Computed values

Calculations on an In atom (bonded to 6 O; 3.72 Å from the defect) at interstitial H (charge -1; as H on metal; nearest metals In at 1.7 Å, In at 1.8 Å, In at 2.7 Å, Zn at 3.4 Å and Zn at 3.6 Å) in amorphous In-Zn oxide (In:Zn = 5:1) with HSE06 on r2SCAN geometries (remark: such values missed their lab check, which had only other elements; a learned potential made the glass; usually not the lowest form at this charge) yield a quadrupole coupling C_Q of ¹¹⁵In of -182 MHz.

Calculations on the band of the symmetric Hf-Cl stretch of Cl bonded to Hf (one mode per cell) at the reacting site after the step O-H* + HfCl4 → O-HfCl3* + HCl on β-Si3N4(0001) functionalized with OH at 6.0/nm² and NH at 6.0/nm² (A_cell = 1.5 nm²) with DFT-PBEsol (remark: not checked against measurements; the product may have lower forms; less sure, as it couples to atoms that were held) yield an infrared intensity (per cell, field normal to the surface) of 5.6 km/mol.

Calculations on the aqueous oxidation of the Si-P bond of SiH2(OH)-PH2 (a cluster model of phosphorus-doped silicon) by ClO⁻ (3 extra explicit H2O, [etchant] = 1 M, multistep oxidation pathway) with r2SCAN-D4/SMD//B3LYP-D4 (remark: this method missed its lab check; the change with temperature is unreliable; only the oxidant's O transfer was searched, and its Cl transfer may be much faster) yield a log10 of the Eyring rate per bond in s⁻¹ (80 °C, 1 mol/L of etchant) of 6.7.

With r2SCAN ΔSCF on HSE06 geometries, we obtain for an Al atom (bonded to 1 H at 1.69 Å and 3 O at 1.77 to 1.78 Å; bonded to the added H; 0.5 Å into the amorphous Al2O3 from the interface) at an O vacancy with added 2 H (charge +2; 0.6 Å into the amorphous Al2O3 from the interface) in a stack of amorphous Al2O3 on β-Ga2O3(-201) (remark: atoms' shifts narrowly missed their lab check; one small model of the interface; the glass has partly ordered; atoms move off their sites; the frozen core made Al's shifts 12% off in test molecules) a core-level Al 2p binding-energy shift (relative to the same atom without the defect) of 0.38 eV.

Calculations on outdiffusion of carbon at the Al3Ta(110) surface with Al termination (1.4 C/nm², most stable site at 2.15–5 Å depth → most stable site at depth ≤ 2.15 Å) with RPBE on rescaled rev-vdW-DF2 geometries (remark: not checked against measurements; a whole plane shifted sideways, so it may depend on the slab's size; a lower route may have been missed) yield an overall barrier (without zero-point energy) of 2.18 eV.

With r2SCAN ΔSCF, we obtain for an O atom (of a hydroxyl; neighbours Ga at 1.93 Å (which has 4 O), In at 2.21 Å (5 O); H at 0.974 Å; 0.97 Å from the defect) at interstitial H (charge +1; as a hydroxyl; nearest metals Ga at 2.4 Å, Ga at 2.6 Å, In at 2.6 Å, Zn at 2.8 Å and In at 3.3 Å) in amorphous indium gallium zinc oxide with an atomic ratio of In:Ga:Zn = 1:4:1 (remark: a learned potential made the glass; includes a lasting rearrangement of the glass; without the cell's charged background, about 0.2 eV higher per unit of positive charge) a core-level O 1s binding-energy shift (relative to its element's mean in the defect-free film) of 1.62 eV.

With r2SCAN with a full core hole, we obtain for an O atom (of a hydroxyl; neighbours Zn at 2.03 Å (which has 5 O), Zn at 2.05 Å (4 O), In at 2.26 Å (6 O); H at 0.969 Å; 0.97 Å from the defect) at interstitial H (charge +1; as a hydroxyl; nearest metals Zn at 2.4 Å, Zn at 2.4 Å, Zn at 2.5 Å, Zn at 2.6 Å and In at 2.8 Å) in amorphous indium zinc oxide with an atomic In:Zn ratio of 1:2 (broadened by 1 eV, energy scale aligned to the experimental peak of ZnO) (remark: not checked against measurements; a learned potential made the glass) a peak cross-section of the O K-edge absorption (1st of 3 peaks) of 0.97 Mb, a peak cross-section of the O K-edge absorption (2nd of 3 peaks) of 0.94 Mb and a peak cross-section of the O K-edge absorption (3rd of 3 peaks) of 1.24 Mb.

With r2SCAN+rVV10, we obtain for the InMe3/Au(111) adsorption system with no coadsorbates (0.86 intact molecules per nm²) (remark: this method missed its lab check; the real surface's reconstruction is left out; at best metastable, as a reacted form is lower in r2SCAN+rVV10) an adsorption energy (negative if bound) of -1.11 eV.

Calculations on thermal ALD of ZrSi2 on Si-terminated ZrSi2(021) (axes c < a < b) from ZrCp2Cl2, then SiH2Cl2 (doses: 10 Pa for 2 s then 100 Pa for 10 s, with 5 s purges) with a mean-field microkinetic model on rev-vdW-DF2 (worse than guessing on published processes) (remark: this model missed its lab check; the model has no sink for the precursor's carbon, so any that stays limits growth; some by-products' volatility is assumed; no growth of ZrSi2, with solid C favoured; that may be false, as this functional puts deposition too far uphill) yield a net Si growth per cycle (200 °C) of 0.00 atoms/nm², a net Zr growth per cycle (200 °C) of 0.00 atoms/nm², a net Si growth per cycle (400 °C) of 0.00 atoms/nm² and a net Zr growth per cycle (400 °C) of 0.00 atoms/nm².

With HSE06-D3(BJ)//r2SCAN+rVV10, we obtain for the etch step *TiCl + HCl(g) → *TiCl-Cl + H (on 1 O) (HCl splitting its H-Cl bond; once the site has reacted with 1 HCl) on clean anatase TiO2 (001) slab (A = 1.28 nm² per surface cell) (remark: not checked against measurements; other bonds change too; the product isn't quite the equation's; the surface is metastable, as it has a lower form) a reaction energy (from the separated reactants to the product) of -0.78 eV.

With ωB97X-D3(BJ), we obtain for the transition state of the gas-phase protolysis Ti(OH)2Cl2 + H2O → Ti(OH)3Cl + HCl (singlet path) a Ti-Cl distance (breaking bond) of 2.98 Å, a Ti-Cl Mayer bond order (breaking bond) of 0.32, a H-O distance (breaking bond) of 1.24 Å, a H-O Mayer bond order (breaking bond) of 0.38, a Ti-O distance (forming bond) of 1.93 Å and a Ti-O Mayer bond order (forming bond) of 0.70.

Calculations on the reaction Sr(acnac)2* → Sr vacancy + Sr(acnac)2(g) (acnac = 4-iminopent-2-en-2-olate) at a top Sr atom (originally bonded to 7 F) on SrF2(111) (1.29 nm² cell) with ωB97M-V//r2SCAN+rVV10 (remark: not checked against measurements) yield a desorption energy of the etch product of 5.15 eV.